Relaxed structures from a DFT study of these cases:
- a 2-atom Pd cluster on hydroxylated monoclinic HfO2(-111), with 2.3 terminal OH and 2.3 bridging OH per nm²
- a single Pd adatom on hydroxylated monoclinic HfO2(-111), with 2.3 terminal OH and 2.3 bridging OH per nm²
- a 3-atom Pd cluster on hydroxylated monoclinic HfO2(-111), with 2.3 terminal OH and 2.3 bridging OH per nm²
- a 4-atom Pd cluster on hydroxylated monoclinic HfO2(-111), with 2.3 terminal OH and 2.3 bridging OH per nm²
- a 5-atom Pd cluster on hydroxylated monoclinic HfO2(-111), with 2.3 terminal OH and 2.3 bridging OH per nm²
- a 6-atom Pd cluster on hydroxylated monoclinic HfO2(-111), with 2.3 terminal OH and 2.3 bridging OH per nm²

They can include metastable forms and reference structures, such as a clean host or a free molecule. Learned potentials proposed many of the starting structures, and made any amorphous part.

A slab (H12Hf36O78Pd5, net moment 2 μB), relaxed in rev-vdW-DF2 with the first 45 atoms held:
131
Lattice="11.8704 0 0 -4.9449 11.0328 0 0 0 29.8" pbc="T T F"
H 5.752 0.768 2.002
H 0.146 4.445 2.002
H 6.412 8.123 2.002
O 6.536 0.736 2.554
O 0.931 4.414 2.554
O 7.197 8.091 2.554
H 7.313 2.318 2.788
H 1.708 5.995 2.788
H -3.897 9.673 2.788
O 7.826 3.063 3.194
O 2.221 6.74 3.194
O -3.384 10.418 3.194
O 10.59 0.437 3.717
O 4.985 4.115 3.717
O -0.62 7.792 3.717
O 4.18 0.523 3.891
O -1.425 4.201 3.891
O 4.84 7.878 3.891
O 1.743 1.993 4.308
Hf 9.5 2.306 4.263
O 8.008 5.67 4.308
Hf 3.895 5.984 4.263
O 2.403 9.348 4.308
Hf -1.71 9.662 4.263
Hf 6.26 0.164 4.484
O 8.253 0.694 4.527
Hf 3.756 2.563 4.467
Hf 0.655 3.842 4.484
O 2.648 4.372 4.527
Hf -1.849 6.241 4.467
Hf 6.92 7.519 4.484
O -2.957 8.05 4.527
Hf 4.416 9.918 4.467
Hf 0.508 0.409 4.787
Hf 6.773 4.087 4.787
Hf 1.168 7.764 4.787
O 5.818 2.115 5.187
O 0.212 5.793 5.187
O 6.478 9.47 5.187
O -0.556 2.245 5.378
O 5.71 5.923 5.378
O 0.105 9.6 5.378
O 8.502 3.201 5.728
O 2.897 6.879 5.728
O -2.708 10.556 5.728
O 3.696 2.776 6.446
O -1.907 6.462 6.448
O 4.364 10.132 6.448
O 6.619 0.159 6.797
O 1.014 3.84 6.81
O 7.284 7.499 6.813
O 0.206 0.293 6.959
O 6.471 3.976 6.959
O 0.86 7.648 6.965
Hf 5.492 1.981 7.301
Hf -0.121 5.662 7.325
Hf 6.157 9.327 7.312
O 4.211 0.415 7.615
Hf -0.267 2.284 7.566
O -1.39 4.08 7.594
Hf 5.994 5.961 7.596
O 4.883 7.768 7.62
Hf 0.397 9.638 7.567
O 9.63 1.678 7.71
O 4.015 5.358 7.695
O -1.576 9.023 7.739
Hf 8.508 3.495 7.773
Hf 2.902 7.171 7.772
Hf -2.707 10.838 7.768
Hf 8.364 0.115 8.011
Hf 2.748 3.802 8.023
Hf -2.843 7.446 8.042
O 1.762 1.797 8.376
O 8.019 5.471 8.401
O 2.437 9.16 8.361
O 7.234 1.949 8.549
O 1.628 5.633 8.579
O -3.98 9.288 8.559
O 4.548 2.995 8.87
O -1.119 6.558 8.905
O 5.215 10.344 8.89
O -0.278 2.584 9.618
O 0.42 9.985 9.592
O 5.966 6.202 9.651
O 3.26 7.245 9.928
O -2.422 10.899 9.948
O 8.828 3.535 9.962
O 2.415 3.677 10.13
O 3.103 11.012 10.129
O -3.173 7.32 10.188
Hf 1.47 1.696 10.534
Hf 2.138 9.049 10.523
Hf 7.692 5.353 10.563
O 0.824 7.494 10.712
O 5.617 1.404 10.79
Hf 4.497 3.21 10.833
O 6.231 8.749 10.845
Hf 7.608 1.931 10.855
Hf 2.007 5.668 10.88
Hf -1.141 6.873 10.927
Hf -3.642 9.286 10.874
Hf 5.164 10.574 10.864
O 0.234 0.101 11.033
O 0.022 5.081 10.968
Hf -0.618 10.884 11.043
Hf -1.249 3.446 11.142
O 6.517 3.758 11.082
Hf 4.965 7.137 11.199
O 4.098 5.193 11.413
O -1.524 8.99 11.427
O 9.666 1.57 11.493
O 3.261 1.679 11.62
O 9.463 5.239 11.741
O 3.904 9.078 11.729
O 0.415 2.62 12.176
O 6.698 6.38 12.19
O 1.03 10.096 12.178
H 1.003 3.301 12.613
H 7.22 7.142 12.591
H 1.575 10.851 12.602
O 7.297 1.258 12.784
O 1.99 4.654 12.82
O -3.856 8.684 12.805
Pd 2.792 7.696 12.979
H 2.934 4.615 13.068
Pd -0.057 8.245 13.164
H 8.087 1.207 13.347
H -3.052 8.548 13.344
Pd -1.623 6.184 13.581
Pd 1.081 6.048 14.07
Pd -0.486 7.406 15.534

A slab (H12Hf36O78Pd6), relaxed in r2SCAN+rVV10 with the first 45 atoms held:
132
Lattice="11.8704 0 0 -4.9449 11.0328 0 0 0 29.8" pbc="T T F"
H 5.752 0.768 2.002
H 0.146 4.445 2.002
H 6.412 8.123 2.002
O 6.536 0.736 2.554
O 0.931 4.414 2.554
O 7.197 8.091 2.554
H 7.313 2.318 2.788
H 1.708 5.995 2.788
H -3.897 9.673 2.788
O 7.826 3.063 3.194
O 2.221 6.74 3.194
O -3.384 10.418 3.194
O 10.59 0.437 3.717
O 4.985 4.115 3.717
O -0.62 7.792 3.717
O 4.18 0.523 3.891
O -1.425 4.201 3.891
O 4.84 7.878 3.891
O 1.743 1.993 4.308
Hf 9.5 2.306 4.263
O 8.008 5.67 4.308
Hf 3.895 5.984 4.263
O 2.403 9.348 4.308
Hf -1.71 9.662 4.263
Hf 6.26 0.164 4.484
O 8.253 0.694 4.527
Hf 3.756 2.563 4.467
Hf 0.655 3.842 4.484
O 2.648 4.372 4.527
Hf -1.849 6.241 4.467
Hf 6.92 7.519 4.484
O -2.957 8.05 4.527
Hf 4.416 9.918 4.467
Hf 0.508 0.409 4.787
Hf 6.773 4.087 4.787
Hf 1.168 7.764 4.787
O 5.818 2.115 5.187
O 0.212 5.793 5.187
O 6.478 9.47 5.187
O -0.556 2.245 5.378
O 5.71 5.923 5.378
O 0.105 9.6 5.378
O 8.502 3.201 5.728
O 2.897 6.879 5.728
O -2.708 10.556 5.728
O 3.707 2.784 6.431
O -1.906 6.457 6.441
O 4.363 10.121 6.431
O 6.614 0.15 6.78
O 0.999 3.839 6.803
O 7.288 7.51 6.803
O 0.205 0.301 6.947
O 6.47 3.973 6.948
O 0.865 7.658 6.942
Hf 5.495 1.979 7.292
Hf -0.135 5.673 7.327
Hf 6.164 9.332 7.286
Hf 6.003 5.963 7.543
Hf 0.384 9.638 7.542
O 4.218 0.419 7.577
Hf -0.278 2.293 7.587
O -1.39 4.088 7.613
O 4.888 7.767 7.588
O 9.618 1.669 7.676
O 4.03 5.354 7.693
Hf 2.915 7.172 7.735
O -1.586 9.053 7.704
Hf -2.702 10.871 7.738
Hf 8.515 3.48 7.76
Hf 8.357 0.112 7.978
Hf 2.751 3.79 7.976
Hf -2.82 7.466 8.028
O 1.765 1.819 8.335
O 2.432 9.146 8.337
O 8.03 5.466 8.356
O 7.223 1.932 8.524
O 1.646 5.638 8.513
O -3.972 9.322 8.53
O 5.205 10.328 8.837
O 4.531 2.952 8.86
O -1.064 6.672 8.882
O -0.285 2.539 9.622
O 5.99 6.262 9.579
O 0.435 10.01 9.562
O 8.799 3.476 9.903
O 3.233 7.224 9.895
O -2.416 10.942 9.888
O 2.435 3.676 10.086
O -3.215 7.358 10.119
O 3.08 11.002 10.079
Hf 1.438 1.708 10.494
Hf 7.732 5.337 10.461
Hf 2.151 9.056 10.46
Hf 1.976 5.619 10.749
Hf -3.598 9.318 10.747
Hf 7.63 1.932 10.804
Hf 4.484 3.224 10.814
O 0.037 5.038 10.79
O 6.27 8.738 10.83
Hf 5.163 10.554 10.789
O 5.632 1.429 10.906
O 6.466 3.801 10.918
Hf -1.094 6.909 10.947
O 0.937 7.476 10.867
O 0.257 0.079 11.011
Hf 4.978 7.152 11.032
Hf -0.628 10.884 11.007
Hf -1.313 3.486 11.193
O 9.705 1.478 11.331
O -2.336 5.324 11.334
O -1.543 9.015 11.265
O 4.048 5.269 11.42
O 3.251 1.681 11.562
O 3.905 9.021 11.584
O 0.466 2.66 12.142
O 6.688 6.439 12.192
O 1.017 10.03 12.151
H 7.173 7.281 12.381
H 0.982 3.352 12.593
H 1.546 10.769 12.559
O 7.474 1.08 12.804
O 1.778 5.181 12.809
O -3.724 8.802 12.797
H 8.305 0.709 13.125
Pd 8.04 3.085 13.275
H 2.583 5.218 13.335
H 7.529 9.206 13.413
Pd -2.122 7.42 13.535
Pd 0.209 8.476 13.521
Pd -0.068 5.974 13.555
Pd 8.157 5.524 13.7
Pd -1.592 4.05 13.975

A slab (H12Hf36O78Pd6), relaxed in r2SCAN+rVV10 with the first 45 atoms held:
132
Lattice="11.8704 0 0 -4.9449 11.0328 0 0 0 29.8" pbc="T T F"
H 5.752 0.768 2.002
H 0.146 4.445 2.002
H 6.412 8.123 2.002
O 6.536 0.736 2.554
O 0.931 4.414 2.554
O 7.197 8.091 2.554
H 7.313 2.318 2.788
H 1.708 5.995 2.788
H -3.897 9.673 2.788
O 7.826 3.063 3.194
O 2.221 6.74 3.194
O -3.384 10.418 3.194
O 10.59 0.437 3.717
O 4.985 4.115 3.717
O -0.62 7.792 3.717
O 4.18 0.523 3.891
O -1.425 4.201 3.891
O 4.84 7.878 3.891
O 1.743 1.993 4.308
Hf 9.5 2.306 4.263
O 8.008 5.67 4.308
Hf 3.895 5.984 4.263
O 2.403 9.348 4.308
Hf -1.71 9.662 4.263
Hf 6.26 0.164 4.484
O 8.253 0.694 4.527
Hf 3.756 2.563 4.467
Hf 0.655 3.842 4.484
O 2.648 4.372 4.527
Hf -1.849 6.241 4.467
Hf 6.92 7.519 4.484
O -2.957 8.05 4.527
Hf 4.416 9.918 4.467
Hf 0.508 0.409 4.787
Hf 6.773 4.087 4.787
Hf 1.168 7.764 4.787
O 5.818 2.115 5.187
O 0.212 5.793 5.187
O 6.478 9.47 5.187
O -0.556 2.245 5.378
O 5.71 5.923 5.378
O 0.105 9.6 5.378
O 8.502 3.201 5.728
O 2.897 6.879 5.728
O -2.708 10.556 5.728
O 3.712 2.782 6.432
O -1.896 6.468 6.432
O 4.367 10.15 6.435
O 6.618 0.162 6.788
O 1.008 3.834 6.803
O 7.279 7.513 6.787
O 0.203 0.299 6.947
O 0.866 7.656 6.95
O 6.47 3.973 6.951
Hf 5.5 1.98 7.287
Hf -0.123 5.668 7.316
Hf 6.155 9.336 7.291
Hf 5.991 5.971 7.548
Hf 0.391 9.643 7.545
O 4.218 0.414 7.581
Hf -0.277 2.288 7.571
O -1.384 4.084 7.584
O 4.88 7.772 7.563
O 9.621 1.678 7.699
O 4.024 5.352 7.696
Hf 2.913 7.176 7.743
O -1.573 9.038 7.719
Hf -2.703 10.849 7.745
Hf 8.518 3.497 7.753
Hf 8.358 0.12 7.999
Hf 2.75 3.792 7.985
Hf -2.835 7.469 7.999
O 1.771 1.797 8.337
O 8.025 5.488 8.336
O 2.432 9.166 8.332
O 7.234 1.949 8.542
O 1.645 5.632 8.53
O -3.98 9.307 8.517
O 4.528 2.931 8.857
O -1.115 6.592 8.868
O 5.184 10.327 8.861
O -0.268 2.558 9.606
O 5.993 6.292 9.575
O 0.43 10.034 9.57
O 8.85 3.545 9.888
O 3.272 7.25 9.872
O -2.407 10.891 9.906
O 2.42 3.682 10.081
O -3.147 7.38 10.115
O 3.08 11.019 10.135
Hf 7.702 5.393 10.449
Hf 1.452 1.691 10.471
Hf 2.139 9.043 10.455
O 0.845 7.488 10.579
Hf 7.66 2.001 10.817
Hf 4.493 3.221 10.797
Hf 2.003 5.669 10.774
O 6.235 8.751 10.822
Hf -3.645 9.297 10.827
Hf 5.157 10.561 10.819
O 6.492 3.805 10.875
O 0.014 5.091 10.872
Hf -1.12 6.886 10.897
O 0.238 0.09 10.971
O 5.673 1.431 10.978
Hf -0.62 10.915 11.004
Hf 4.975 7.142 11.117
Hf -1.273 3.491 11.16
O 4.114 5.215 11.323
O 9.693 1.502 11.363
O 3.256 1.677 11.538
O -1.533 9.057 11.477
O 9.455 5.38 11.572
O 3.88 9.028 11.682
O 0.478 2.618 12.137
O 6.692 6.365 12.116
O 0.992 9.994 12.151
H 1.09 3.283 12.522
H 7.215 7.113 12.51
O 2.057 4.737 12.745
O -3.869 8.659 12.744
H 1.503 10.573 12.73
Pd 8.43 3.958 12.868
Pd 2.624 7.622 12.875
O 7.558 2.012 12.972
H 2.968 4.795 13.059
Pd -0.227 8.182 13.101
H 8.307 1.536 13.349
H -3.058 8.579 13.265
Pd -0.991 3.956 13.827
Pd 0.707 5.889 13.781
Pd -1.7 6.398 14.215

A slab (H12Hf36O78Pd6, net moment 2 μB), relaxed in r2SCAN+rVV10 with the first 45 atoms held:
132
Lattice="11.8704 0 0 -4.9449 11.0328 0 0 0 29.8" pbc="T T F"
H 5.752 0.768 2.002
H 0.146 4.445 2.002
H 6.412 8.123 2.002
O 6.536 0.736 2.554
O 0.931 4.414 2.554
O 7.197 8.091 2.554
H 7.313 2.318 2.788
H 1.708 5.995 2.788
H -3.897 9.673 2.788
O 7.826 3.063 3.194
O 2.221 6.74 3.194
O -3.384 10.418 3.194
O 10.59 0.437 3.717
O 4.985 4.115 3.717
O -0.62 7.792 3.717
O 4.18 0.523 3.891
O -1.425 4.201 3.891
O 4.84 7.878 3.891
O 1.743 1.993 4.308
Hf 9.5 2.306 4.263
O 8.008 5.67 4.308
Hf 3.895 5.984 4.263
O 2.403 9.348 4.308
Hf -1.71 9.662 4.263
Hf 6.26 0.164 4.484
O 8.253 0.694 4.527
Hf 3.756 2.563 4.467
Hf 0.655 3.842 4.484
O 2.648 4.372 4.527
Hf -1.849 6.241 4.467
Hf 6.92 7.519 4.484
O -2.957 8.05 4.527
Hf 4.416 9.918 4.467
Hf 0.508 0.409 4.787
Hf 6.773 4.087 4.787
Hf 1.168 7.764 4.787
O 5.818 2.115 5.187
O 0.212 5.793 5.187
O 6.478 9.47 5.187
O -0.556 2.245 5.378
O 5.71 5.923 5.378
O 0.105 9.6 5.378
O 8.502 3.201 5.728
O 2.897 6.879 5.728
O -2.708 10.556 5.728
O 3.716 2.784 6.431
O -1.899 6.467 6.428
O 4.368 10.157 6.439
O 6.629 0.156 6.807
O 1.01 3.834 6.783
O 7.274 7.529 6.787
O 6.47 3.971 6.949
O 0.869 7.659 6.944
O 0.196 0.298 6.953
Hf 5.5 1.972 7.292
Hf -0.113 5.665 7.286
Hf 6.144 9.348 7.317
Hf 5.997 5.97 7.534
O 4.873 7.761 7.546
O 4.228 0.411 7.568
Hf -0.272 2.285 7.552
O -1.391 4.097 7.572
Hf 0.388 9.647 7.568
O 9.627 1.679 7.741
Hf 8.514 3.507 7.74
O 4.033 5.347 7.718
Hf 2.913 7.175 7.75
O -1.579 9.047 7.696
Hf -2.696 10.856 7.756
Hf 8.375 0.091 8.028
Hf 2.754 3.785 7.976
Hf -2.856 7.496 7.983
O 1.772 1.806 8.327
O 8.03 5.499 8.316
O 2.414 9.15 8.36
O 1.635 5.63 8.508
O -3.968 9.322 8.539
O 7.235 1.951 8.55
O -1.067 6.672 8.83
O 4.518 2.905 8.867
O 5.123 10.221 8.892
O -0.225 2.664 9.559
O 6.024 6.346 9.554
O 0.405 9.964 9.617
O 8.81 3.606 9.882
O 3.232 7.219 9.907
O -2.32 10.939 9.89
O 2.444 3.67 10.077
O -3.176 7.376 10.076
O 3.064 11.011 10.175
Hf 1.476 1.702 10.473
Hf 7.75 5.419 10.46
Hf 2.123 9.038 10.495
O 0.192 0.138 10.629
Hf 7.614 2.008 10.746
Hf 4.502 3.248 10.81
O 6.465 3.842 10.771
O 0.003 5.092 10.751
Hf 1.995 5.617 10.776
Hf -1.103 6.906 10.782
Hf -3.591 9.353 10.848
O 6.303 8.765 10.941
Hf 5.167 10.619 10.901
O 5.646 1.445 11.048
Hf -1.288 3.537 11.015
O 0.919 7.442 10.958
Hf 5.027 7.149 11.067
Hf -0.62 10.839 11.14
O 9.683 1.611 11.185
O -1.487 8.9 11.34
O 4.064 5.258 11.414
O 3.248 1.74 11.648
O -2.339 5.383 11.553
O 3.858 8.914 11.661
O 0.389 2.77 12.113
O 6.664 6.279 12.113
O 1.07 9.959 12.153
H 0.926 3.539 12.5
H 7.251 6.945 12.549
O 1.7 4.951 12.7
O -3.602 8.287 12.747
O 7.821 2.553 12.758
H 1.613 10.418 12.806
Pd 2.16 0.344 12.905
H -2.694 8.26 13.071
H 7.158 3.119 13.164
H 2.484 4.894 13.253
Pd 4.581 9.913 13.43
Pd -0.33 1.292 13.545
Pd 7.289 9.782 13.765
Pd 9.01 1.338 14.053
Pd 5.653 10.95 15.467

A slab (H12Hf36O78Pd6, net moment 2 μB), relaxed in r2SCAN+rVV10 with the first 45 atoms held:
132
Lattice="11.8704 0 0 -4.9449 11.0328 0 0 0 29.8" pbc="T T F"
H 5.752 0.768 2.002
H 0.146 4.445 2.002
H 6.412 8.123 2.002
O 6.536 0.736 2.554
O 0.931 4.414 2.554
O 7.197 8.091 2.554
H 7.313 2.318 2.788
H 1.708 5.995 2.788
H -3.897 9.673 2.788
O 7.826 3.063 3.194
O 2.221 6.74 3.194
O -3.384 10.418 3.194
O 10.59 0.437 3.717
O 4.985 4.115 3.717
O -0.62 7.792 3.717
O 4.18 0.523 3.891
O -1.425 4.201 3.891
O 4.84 7.878 3.891
O 1.743 1.993 4.308
Hf 9.5 2.306 4.263
O 8.008 5.67 4.308
Hf 3.895 5.984 4.263
O 2.403 9.348 4.308
Hf -1.71 9.662 4.263
Hf 6.26 0.164 4.484
O 8.253 0.694 4.527
Hf 3.756 2.563 4.467
Hf 0.655 3.842 4.484
O 2.648 4.372 4.527
Hf -1.849 6.241 4.467
Hf 6.92 7.519 4.484
O -2.957 8.05 4.527
Hf 4.416 9.918 4.467
Hf 0.508 0.409 4.787
Hf 6.773 4.087 4.787
Hf 1.168 7.764 4.787
O 5.818 2.115 5.187
O 0.212 5.793 5.187
O 6.478 9.47 5.187
O -0.556 2.245 5.378
O 5.71 5.923 5.378
O 0.105 9.6 5.378
O 8.502 3.201 5.728
O 2.897 6.879 5.728
O -2.708 10.556 5.728
O 3.716 2.784 6.432
O -1.899 6.467 6.429
O 4.367 10.158 6.439
O 6.63 0.157 6.806
O 1.011 3.834 6.784
O 7.275 7.528 6.787
O 6.47 3.971 6.95
O 0.869 7.659 6.942
O 0.195 0.298 6.953
Hf 5.5 1.971 7.292
Hf -0.113 5.664 7.285
Hf 6.143 9.347 7.317
Hf 5.998 5.97 7.533
O 4.872 7.76 7.544
O 4.226 0.412 7.562
Hf -0.272 2.286 7.555
O -1.392 4.097 7.57
Hf 0.389 9.648 7.564
O 9.628 1.678 7.735
Hf 8.514 3.506 7.741
O 4.033 5.347 7.72
Hf 2.913 7.174 7.748
O -1.578 9.047 7.694
Hf -2.699 10.856 7.755
Hf 8.375 0.093 8.03
Hf 2.754 3.786 7.977
Hf -2.856 7.498 7.984
O 1.772 1.805 8.33
O 8.033 5.499 8.316
O 2.417 9.15 8.357
O 1.633 5.632 8.509
O -3.969 9.32 8.536
O 7.236 1.95 8.553
O -1.058 6.679 8.83
O 4.519 2.907 8.865
O 5.121 10.219 8.893
O -0.222 2.672 9.562
O 6.021 6.34 9.553
O 0.413 9.977 9.606
O 8.812 3.606 9.883
O 3.224 7.221 9.907
O -2.321 10.931 9.889
O 2.444 3.672 10.077
O -3.171 7.377 10.076
O 3.059 11.003 10.179
Hf 1.475 1.702 10.475
Hf 7.75 5.417 10.46
Hf 2.129 9.046 10.491
O 0.193 0.137 10.632
Hf 7.616 2.003 10.754
Hf 4.504 3.245 10.807
O 6.464 3.839 10.769
O 0.004 5.094 10.756
Hf 1.997 5.618 10.779
Hf -1.102 6.903 10.782
O 6.306 8.76 10.938
Hf -3.591 9.352 10.856
Hf 5.169 10.614 10.904
O 5.652 1.435 11.033
Hf -1.292 3.534 11.021
O 0.926 7.448 11.013
Hf 5.028 7.147 11.066
Hf -0.623 10.843 11.127
O 9.691 1.602 11.172
O 4.064 5.258 11.41
O -1.481 8.895 11.359
O 3.25 1.744 11.644
O -2.338 5.386 11.554
O 3.861 8.904 11.663
O 0.398 2.778 12.112
O 6.662 6.274 12.112
O 1.063 9.979 12.155
H 0.933 3.546 12.499
H 7.249 6.941 12.548
O 7.881 2.616 12.738
O 1.705 4.96 12.709
O -3.612 8.275 12.747
H 0.897 9.33 12.846
Pd 2.173 0.339 12.902
H 7.229 3.193 13.146
H -2.707 8.242 13.076
H 2.497 4.888 13.249
Pd 4.576 9.92 13.433
Pd -0.301 1.311 13.557
Pd 7.287 9.793 13.742
Pd 9.042 1.357 14.035
Pd 5.662 10.959 15.463

A slab (H12Hf36O78Pd6, net moment 2 μB), relaxed in r2SCAN+rVV10 with the first 45 atoms held:
132
Lattice="11.8704 0 0 -4.9449 11.0328 0 0 0 29.8" pbc="T T F"
H 5.752 0.768 2.002
H 0.146 4.445 2.002
H 6.412 8.123 2.002
O 6.536 0.736 2.554
O 0.931 4.414 2.554
O 7.197 8.091 2.554
H 7.313 2.318 2.788
H 1.708 5.995 2.788
H -3.897 9.673 2.788
O 7.826 3.063 3.194
O 2.221 6.74 3.194
O -3.384 10.418 3.194
O 10.59 0.437 3.717
O 4.985 4.115 3.717
O -0.62 7.792 3.717
O 4.18 0.523 3.891
O -1.425 4.201 3.891
O 4.84 7.878 3.891
O 1.743 1.993 4.308
Hf 9.5 2.306 4.263
O 8.008 5.67 4.308
Hf 3.895 5.984 4.263
O 2.403 9.348 4.308
Hf -1.71 9.662 4.263
Hf 6.26 0.164 4.484
O 8.253 0.694 4.527
Hf 3.756 2.563 4.467
Hf 0.655 3.842 4.484
O 2.648 4.372 4.527
Hf -1.849 6.241 4.467
Hf 6.92 7.519 4.484
O -2.957 8.05 4.527
Hf 4.416 9.918 4.467
Hf 0.508 0.409 4.787
Hf 6.773 4.087 4.787
Hf 1.168 7.764 4.787
O 5.818 2.115 5.187
O 0.212 5.793 5.187
O 6.478 9.47 5.187
O -0.556 2.245 5.378
O 5.71 5.923 5.378
O 0.105 9.6 5.378
O 8.502 3.201 5.728
O 2.897 6.879 5.728
O -2.708 10.556 5.728
O 3.71 2.795 6.424
O -1.9 6.474 6.437
O 4.381 10.142 6.439
O 6.621 0.154 6.792
O 1.006 3.855 6.779
O 7.292 7.522 6.816
O 6.472 3.979 6.943
O 0.203 0.288 6.952
O 0.856 7.658 6.958
Hf 5.496 1.986 7.285
Hf -0.117 5.668 7.306
Hf 6.158 9.331 7.296
O 4.214 0.42 7.542
Hf -0.272 2.294 7.528
O -1.394 4.079 7.543
Hf 5.993 5.971 7.564
O 4.887 7.768 7.555
Hf 0.38 9.648 7.583
O 9.637 1.66 7.724
O 4.03 5.374 7.7
O -1.591 9.033 7.736
Hf -2.687 10.873 7.731
Hf 8.518 3.49 7.752
Hf 2.906 7.185 7.759
Hf 8.358 0.101 7.989
Hf 2.752 3.823 7.971
Hf -2.833 7.442 8.028
O 1.761 1.836 8.293
O 2.424 9.164 8.342
O 8.013 5.463 8.354
O 7.235 1.948 8.517
O 1.637 5.647 8.529
O -3.968 9.313 8.578
O 4.534 2.984 8.826
O -1.147 6.527 8.879
O 5.184 10.234 8.895
O -0.245 2.662 9.549
O 6.016 6.317 9.613
O 0.416 10.037 9.591
O -2.368 10.999 9.841
O 8.836 3.53 9.91
O 3.287 7.261 9.891
O 2.432 3.712 10.06
O 3.11 11.026 10.09
O -3.221 7.312 10.163
Hf 1.493 1.755 10.435
Hf 7.729 5.356 10.489
Hf 2.115 9.07 10.478
O 0.858 7.48 10.628
Hf -3.562 9.379 10.703
O 0.22 0.165 10.757
O 5.578 1.407 10.797
Hf 7.578 1.928 10.783
Hf 4.5 3.233 10.777
Hf 2.019 5.678 10.838
Hf 5.18 10.605 10.836
O 6.516 3.763 10.939
O 0.042 5.068 10.929
Hf -1.096 6.91 10.874
O -1.506 8.908 11.046
Hf -1.24 3.457 11.066
Hf 4.996 7.163 11.143
Hf -0.702 10.888 11.109
O 6.374 8.819 11.176
O 9.673 1.571 11.424
O 4.117 5.237 11.351
O 3.246 1.754 11.561
O 3.925 9.079 11.634
O 9.462 5.225 11.659
O 0.409 2.592 12.109
O 1.062 10.144 12.124
O 6.67 6.254 12.156
H 0.989 3.271 12.536
O -2.788 10.367 12.51
H 1.596 10.919 12.507
O 7.315 1.283 12.718
O 1.977 4.636 12.75
H 7.219 6.75 12.777
H 1.656 0.057 12.906
Pd 2.818 7.697 12.904
H 2.881 4.609 13.088
H 8.11 1.219 13.254
Pd -1.744 6.272 13.415
Pd 0.384 8.7 13.559
Pd 0.969 6.133 13.752
Pd -2.142 8.807 13.892
Pd -0.693 7.332 15.428

A slab (H12Hf36O78Pd6), relaxed in r2SCAN+rVV10 with the first 45 atoms held:
132
Lattice="11.8704 0 0 -4.9449 11.0328 0 0 0 29.8" pbc="T T F"
H 5.752 0.768 2.002
H 0.146 4.445 2.002
H 6.412 8.123 2.002
O 6.536 0.736 2.554
O 0.931 4.414 2.554
O 7.197 8.091 2.554
H 7.313 2.318 2.788
H 1.708 5.995 2.788
H -3.897 9.673 2.788
O 7.826 3.063 3.194
O 2.221 6.74 3.194
O -3.384 10.418 3.194
O 10.59 0.437 3.717
O 4.985 4.115 3.717
O -0.62 7.792 3.717
O 4.18 0.523 3.891
O -1.425 4.201 3.891
O 4.84 7.878 3.891
O 1.743 1.993 4.308
Hf 9.5 2.306 4.263
O 8.008 5.67 4.308
Hf 3.895 5.984 4.263
O 2.403 9.348 4.308
Hf -1.71 9.662 4.263
Hf 6.26 0.164 4.484
O 8.253 0.694 4.527
Hf 3.756 2.563 4.467
Hf 0.655 3.842 4.484
O 2.648 4.372 4.527
Hf -1.849 6.241 4.467
Hf 6.92 7.519 4.484
O -2.957 8.05 4.527
Hf 4.416 9.918 4.467
Hf 0.508 0.409 4.787
Hf 6.773 4.087 4.787
Hf 1.168 7.764 4.787
O 5.818 2.115 5.187
O 0.212 5.793 5.187
O 6.478 9.47 5.187
O -0.556 2.245 5.378
O 5.71 5.923 5.378
O 0.105 9.6 5.378
O 8.502 3.201 5.728
O 2.897 6.879 5.728
O -2.708 10.556 5.728
O 3.708 2.788 6.431
O -1.908 6.457 6.442
O 4.364 10.121 6.429
O 6.614 0.151 6.775
O 1.002 3.832 6.806
O 7.292 7.511 6.805
O 0.208 0.301 6.947
O 6.471 3.977 6.949
O 0.862 7.658 6.938
Hf 5.495 1.978 7.29
Hf -0.137 5.669 7.327
Hf 6.164 9.329 7.285
Hf 6.005 5.964 7.541
Hf 0.386 9.639 7.538
O 4.215 0.42 7.569
Hf -0.276 2.29 7.588
O -1.391 4.085 7.617
O 4.885 7.769 7.584
O 9.619 1.672 7.674
O 4.033 5.354 7.699
Hf 2.909 7.175 7.731
O -1.584 9.05 7.704
Hf -2.701 10.867 7.741
Hf 8.513 3.479 7.765
Hf 8.357 0.12 7.972
Hf 2.753 3.792 7.977
Hf -2.813 7.466 8.032
O 1.775 1.809 8.344
O 2.427 9.151 8.327
O 8.035 5.467 8.367
O 7.217 1.933 8.522
O 1.643 5.639 8.504
O -3.974 9.321 8.541
O 5.21 10.338 8.828
O 4.527 2.939 8.865
O -1.065 6.663 8.881
O -0.278 2.527 9.623
O 5.997 6.28 9.571
O 0.422 10.025 9.556
O 8.799 3.46 9.907
O 3.227 7.222 9.886
O -2.4 10.914 9.902
O 2.43 3.68 10.086
O -3.184 7.378 10.137
O 3.086 11.01 10.066
Hf 1.448 1.702 10.494
Hf 7.721 5.338 10.465
Hf 2.144 9.06 10.453
Hf 1.977 5.629 10.744
Hf 7.646 1.927 10.826
Hf 4.484 3.242 10.813
O 0.037 5.035 10.784
O 0.924 7.479 10.842
O 6.271 8.742 10.794
Hf -3.612 9.318 10.762
Hf 5.163 10.557 10.778
O 6.464 3.813 10.889
O 0.264 0.076 11.027
O 5.649 1.453 10.955
Hf -1.095 6.869 10.957
Hf 4.968 7.164 11.015
Hf -0.597 10.916 11.02
Hf -1.309 3.478 11.192
O 9.722 1.475 11.331
O -2.342 5.301 11.313
O 4.041 5.271 11.411
O -1.522 9.043 11.374
O 3.256 1.69 11.557
O 3.912 9.023 11.568
O 0.481 2.664 12.137
O 1.082 10.022 12.09
O 6.622 6.444 12.194
H 7.111 7.279 12.421
H 1.631 10.74 12.533
H 0.977 3.349 12.615
O 7.532 0.918 12.797
O 1.757 5.332 12.816
O -3.805 8.724 12.802
H 8.363 0.534 13.099
Pd -0.418 8.689 13.209
Pd 7.967 2.904 13.34
H 2.553 5.364 13.354
Pd -0.139 6.039 13.548
H 7.555 9.211 13.455
Pd 7.921 5.341 13.649
Pd -2.366 7.221 13.574
Pd -1.707 4.084 13.913
